Calculated properties

1. reaction Si2Cl6* → 2 SiCl3* on Ni-terminated δ-Ni2Si(100) (axes b < a < c) precovered with 3.8 Cl per nm², periodic surface cell of 1.05 square nanometres: RPBE//rev-vdW-DF2 (remark: the barrier may be too high, as the path starts above the reactants' lowest state; the surface itself rearranges; the layer rearranges into a higher form than its reference, and a lower one may exist; any barrier to entering the layer is left out; only an estimate, as no saddle converged) transition-state energy referenced to the vapour-phase reactant 1.68 eV
2. reaction Rh(EtCp)(cod)* → Rh(cod)* + (EtCp)* on Rh(111) precovered with 7.6 O per nm², 1.57 nm² cell, cod: 1,5-cyclooctadiene: RPBE//rev-vdW-DF2 (remark: the layer has a lower arrangement that the search missed; the layer rearranges into a higher form than its reference, and a lower one may exist; the search may have missed a lower arrangement of the layer; any barrier to entering the layer is left out; the saddle is mainly another motion than the bond's breaking) transition-state energy referenced to the vapour-phase reactant 2.10 eV
3. the reaction Al(CH3CH(CH2)CH3)3* → Al(CH3CH(CH2)CH3)2* + CH3CH(CH2)CH3* on Al/Ni-terminated NiAl(110) precovered with 1.8 PF3 per nm², 1.64 nm² cell: rev-vdW-DF2 (remark: this method missed its lab check on clean surfaces' barriers; the saddle has no imaginary mode on a rigid slab) transition-state energy referenced to the vapour-phase reactant -1.24 eV
4. surface reaction Al(CH3)2Cl* → Al(CH3)2* + Cl* over Al3Sc(111) (Al/Sc termination) at a Me-amd coverage of 2.5 per nm², 2.03 nm² cell, Me-amd: N,N'-dimethylacetamidinate: RPBE//rev-vdW-DF2 transition-state energy referenced to the vapour-phase reactant 1.27 eV
5. reaction Co(tmeda)Cl2* → Co(tmeda)Cl* + Cl* on Si-terminated CoSi2(111) precovered with 8.1 Cl per nm², 1.49 nm² cell, tmeda: tetramethylethylenediamine: optB88-vdW//rev-vdW-DF2 (remark: the same calculation in rev-vdW-DF2 missed its lab check on clean surfaces' barriers; the barrier may be far too high, as the path may not begin at the reactant's lowest pose; the surface itself rearranges; only an estimate, as no saddle converged) transition-state energy referenced to the vapour-phase reactant 0.83 eV
6. SiH4* → SiH3* + H* on Si-terminated NiSi2(111) with 15.6 Si/nm² preadsorbed, periodic surface cell of 1.15 square nanometres: RPBE//rev-vdW-DF2 transition-state energy referenced to the vapour-phase reactant 1.10 eV, transition-state energy relative to that on the clean surface, both referenced to the gas phase 0.05 eV
7. the reaction RuCl2(CO)3* → RuCl(CO)3* + Cl* on Ru(0001) precovered with 7.9 NH per nm², 1.02 nm² cell: RPBE//rev-vdW-DF2 (remark: the barrier may be too high, as the path starts above the reactants' lowest state; the layer rearranges into a higher form than its reference, and a lower one may exist) transition-state energy referenced to the vapour-phase reactant 0.05 eV, transition-state energy relative to that on the clean surface, both referenced to the gas phase 2.74 eV
8. the reaction SiH3CH3* → CH3* + SiH3* on Si-terminated PtSi(011) (axes b < a < c) precovered with 6.3 Cl per nm², 1.58 nm² cell: RPBE//rev-vdW-DF2 (remark: only an estimate, as no saddle converged) transition-state energy referenced to the vapour-phase reactant 3.20 eV
9. reaction MoOCl4* → MoOCl3* + Cl* on Si-terminated Mo3Si(110) precovered with 7.4 Cl per nm², periodic surface cell of 1.35 square nanometres: optB88-vdW//rev-vdW-DF2 (remark: the same calculation in rev-vdW-DF2 missed its lab check on clean surfaces' barriers; the layer rearranges into a higher form than its reference, and a lower one may exist; any barrier to entering the layer is left out; only an estimate, as no saddle converged) transition-state energy referenced to the vapour-phase reactant 0.20 eV
10. the reaction Ni(dmap)2* → Ni(CH3N(CH3)CHCH(CH3)O)(dmap)* + H* on Ni/Si-terminated NiSi(111) precovered with 3.9 I per nm², 1.54 nm² cell, dmap: 1-dimethylamino-2-propoxide: rev-vdW-DF2 (remark: this method missed its lab check on clean surfaces' barriers; the barrier may be far too high, as the path may not begin at the reactant's lowest pose; the layer rearranges into a higher form than its reference, and a lower one may exist; any barrier to entering the layer is left out) transition-state energy referenced to the vapour-phase reactant -1.57 eV
11. reaction TiCpCl3* → TiCpCl2* + Cl* on Si-terminated C54-TiSi2(111) precovered with 13.9 H per nm², periodic surface cell of 1.36 square nanometres: RPBE//rev-vdW-DF2 (remark: the surface itself rearranges; may include a further rebuilding of the surface) transition-state energy referenced to the vapour-phase reactant 1.66 eV
12. H transfer to the surface (SiH3N(CH3)2* → SiH2N(CH3)2* + H*) on the Si-terminated TaSi2(10-12) slab with a preadsorbed I layer of 6.5 atoms nm⁻², periodic surface cell of 1.53 square nanometres: optB88-vdW//rev-vdW-DF2 (remark: the same calculation in rev-vdW-DF2 missed its lab check on clean surfaces' barriers; the surface itself rearranges; the search may have missed a lower arrangement of the layer) transition-state energy referenced to the vapour-phase reactant 1.50 eV
13. the reaction Si2H6* → SiH3SiH2* + H* on Ir(211) precovered with 1.6 hfac per nm², 1.82 nm² cell, hfac: hexafluoroacetylacetonate: r2SCAN+rVV10//rev-vdW-DF2 (remark: the same calculation in rev-vdW-DF2 missed its lab check on clean surfaces' barriers; any barrier to entering the layer is left out) transition-state energy referenced to the vapour-phase reactant -0.45 eV
14. the reaction Nb(CH3)3Cl2* → Nb(CH3)2Cl2* + CH3* on Si-terminated NbSi2(10-12) precovered with 3.3 N(CH3)2 per nm², 1.53 nm² cell: RPBE//rev-vdW-DF2 (remark: the layer rearranges into a higher form than its reference, and a lower one may exist; the search may have missed a lower arrangement of the layer) transition-state energy referenced to the vapour-phase reactant 2.21 eV, transition-state energy relative to that on the clean surface, both referenced to the gas phase 1.65 eV
15. the reaction Cu(acac)2* → Cu(CH3C(O)CHC(CH2)O)(acac)* + H* on Al-terminated θ-CuAl2(001) precovered with 16.4 H per nm², 1.83 nm² cell, acac: acetylacetonate: rev-vdW-DF2 (remark: this method missed its lab check on clean surfaces' barriers; the barrier may be too high, as the path starts above the reactants' lowest state; the surface itself rearranges; the layer rearranges into a higher form than its reference, and a lower one may exist; may include a further rebuilding of the surface) transition-state energy referenced to the vapour-phase reactant -2.37 eV
16. elementary step CH3CH2OH* → CH2CH2OH* + H* on CH2CHCHCH2-covered Mo(110) with 1.8 preadsorbed CH2CHCHCH2 per nm², periodic surface cell of 1.12 square nanometres: RPBE//rev-vdW-DF2 (remark: the layer has a lower arrangement that the search missed; any barrier to entering the layer is left out) transition-state energy referenced to the vapour-phase reactant 1.08 eV